{"formula": "LaScO3", "sg": "R3c", "case": "(11-20) surface", "xc": "r2SCAN meta-GGA", "ionization potential [eV]": 6.0}
{"formula": "Tl2Ca4Te5", "sg": "P-3m1", "case": "(0001) surface", "xc": "r2SCAN meta-GGA", "ionization potential [eV]": 4.2}